Simulation summary

Within r2SCAN+rVV10 with HSE06 band edges, a tetragonal BaO2(110)/monoclinic ScAl3N4(010) [wurtzite (11-20)] junction is found to have a valence offset (film less substrate) of -0.78 eV and a conduction offset (film less substrate) of -1.96 eV.

a film of tetragonal MoSi2(001) on orthorhombic ScAlN2(010) [wurtzite (10-10)] was studied in r2SCAN+rVV10 (remark: this method failed a lab check: work of separation), where its work of separation equals 2.28 J/m².

Within r2SCAN with HSE06 band edges, Er on AlGaN2(000-1) (remark: this method failed its lab check; 4f levels left out) is found to have an electron barrier of 0.74 eV and a hole barrier of 3.44 eV.

Within r2SCAN+rVV10, a film of tetragonal InGaAs2(100) [zincblende (110)] on tetragonal AlInP2(100) [zincblende (110)], coincidence cell 2 is found to have a work of separation of 1.89 J/m², a shortest distance across of 2.37 Å and an interface dipole of 0.01 eV.

a tetragonal MgGeAs2(101)/tetragonal AgInS2(101) junction, coincidence cell 2 was studied in r2SCAN+rVV10 (remark: this method missed its lab check), where its valence offset (film less substrate) equals 0.41 eV and its conduction offset (film less substrate) equals 0.84 eV.

a film of cubic Cr(110) on orthorhombic TiGe2(111) was studied in r2SCAN+rVV10, where its work of separation equals 3.50 J/m², its shortest distance across equals 2.38 Å and its contact potential equals 0.54 eV.

Within r2SCAN, crystalline Ta3MoC4 on amorphous ZrO2 with 4.5 O/nm² between them (remark: a learned potential made the glass) is found to have a work function of the parted electrode of 6.710 eV.

Pm-3m TmMg(111) on P63/mmc Zr3Al3C5(0001) was studied in r2SCAN+rVV10, where its work of separation equals 2.40 J/m², its shortest distance across equals 2.78 Å and its contact potential equals 0.96 eV.

the Au(111)/PbWO4(101) (scheelite type) interface was studied in r2SCAN+rVV10 with HSE06 band edges, where its electron barrier equals 2.54 eV.

Within r2SCAN, Ni3Si on Si(001), with segregated Al is found to have an interface energy of 0.65 J/m².

Within a dielectric-dependent hybrid+SOC, Ba0.5Pb0.5Zr0.5Sn0.5O3/PbZrO3 on Ba0.5Pb0.5Zr0.5Sn0.5O3(001) is found to have a hole barrier from the first layer into the second of -0.568 eV, a calculated first layer's gap of 4.588 eV and a calculated second layer's gap of 3.485 eV.

a film of hexagonal Cd(0001) on trigonal HfS2(0001) was studied in r2SCAN+rVV10 (remark: this method failed a lab check: work of separation), where its work of separation equals 0.49 J/m².

Within HSE06+SOC, Ga0.75Al0.25N/Ga0.9375In0.0625N on Al0.75Ga0.25N(0001) (remark: this method failed a lab check: barrier for holes) is found to have a hole barrier from the first layer into the second of -0.318 eV.

Within r2SCAN with HSE06 band edges, Si(111) with a RhSi overlayer, with Ba segregated at the interface (remark: this method failed its lab check) is found to have an electron barrier of 0.68 eV and a hole barrier of 0.44 eV.

Within r2SCAN, F-terminated diamond(111) with a ScNi overlayer is found to have an interface energy of -4.75 J/m².

Im-3m K(111) on P42/nmc ZrO2(101) was studied in r2SCAN+rVV10 (remark: this method failed a lab check: work of separation), where its work of separation equals 0.39 J/m².

Within r2SCAN+rVV10, the Rh(001)/TaN(10−11) (ε-TaN structure) interface is found to have a spacing of 1.55 Å.

Within r2SCAN+rVV10, a film of tetragonal MoSi2(001) on tetragonal XeIF7(001) (remark: this method failed a lab check: work of separation) is found to have a work of separation of 3.59 J/m².

Within dielectric-dependent PBE0, an a-ScYO3/GaAs stack (remark: a learned potential made the glass; this method failed its lab check) is found to have a calculated insulator gap of 5.879 eV.

Within r2SCAN+rVV10, Pmmn CuTe(001) on Amm2 BaTiO3(100) is found to have a shortest distance across of 3.30 Å and an interface dipole of 1.53 eV.

P42/m La2Pd2O5(111) on I-42d SiO2(100) was studied in r2SCAN+rVV10, where its shortest distance across equals 1.61 Å.

the Ti(0001)/HfSi(210) (FeB type) interface was studied in r2SCAN+rVV10 (remark: this method failed its lab check), where its work of separation equals 3.69 J/m², its work of adhesion (at most twice the metal's surface energy) equals 3.69 J/m² and its contact angle equals 58 degrees.

Zr3Cu4Si2 on InAlP2(001) was studied in r2SCAN with HSE06 band edges (remark: this method failed its lab check), where its electron barrier equals 0.77 eV and its hole barrier equals 1.46 eV.

Within r2SCAN+rVV10, a film of monoclinic Ga2O3(100) on tetragonal SnO2(101) is found to have a work of separation of 1.56 J/m², a shortest distance across of 1.87 Å and an interface dipole of -0.57 eV.

P-4m2 HgCdTe2(100) [zincblende (110)] on Pnma Mg2SiO4(010) was studied in r2SCAN+rVV10, where its work of separation equals 0.77 J/m², its shortest distance across equals 2.13 Å and its interface dipole equals -0.02 eV.

Within r2SCAN+rVV10 with dielectric-dependent hybrid r2SCAN band edges, a cubic Ge(110)/cubic SiGe(110) junction, coincidence cell 2 (remark: this method missed its lab check) is found to have a valence offset (film less substrate) of 0.36 eV and a conduction offset (film less substrate) of -0.04 eV.

the 2D heterostructure In2Se3-oct/phosphorene was studied in r2SCAN+rVV10 (remark: unreliable, as it has next to no gap), where its binding energy equals 15.91 meV/Å², its spacing equals 3.415 Å and its interface dipole equals 0.323 eV.

a crystalline CuOs/a-Al2O3 gate stack, with 7 interfacial O atoms per nm² was studied in r2SCAN (remark: a learned potential made the glass), where its work function of the parted electrode equals 5.931 eV and its unrelaxed work of separation equals 1.916 J/m².

cubic TiTc(111) on top of monoclinic As2Te3(001) was studied in r2SCAN+rVV10 with HSE06 band edges (remark: this method failed a lab check: a barrier's change between two metals on one substrate), where its electron barrier equals 0.07 eV and its hole barrier equals 0.60 eV.

Within r2SCAN+rVV10, P-3m1 Ta2C(0001) on P21/c LaVO4(010) (remark: this method failed a lab check: work of separation) is found to have a work of separation of 2.21 J/m².

Within r2SCAN+rVV10 with HSE06 band edges, cubic ScAl3(100) on top of orthorhombic BaTiO3(100) (remark: this method failed a lab check: a barrier's change between two metals on one substrate) is found to have an electron barrier of 0.35 eV and a hole barrier of 3.16 eV.

Within r2SCAN+rVV10 with HSE06 band edges, single-layer WSi2N4 contacted by Ti(11-20) (remark: this method failed a lab check: a barrier's change between two contacts, against spectra) is found to have an electron barrier of 0.115 eV and a hole barrier of 2.579 eV.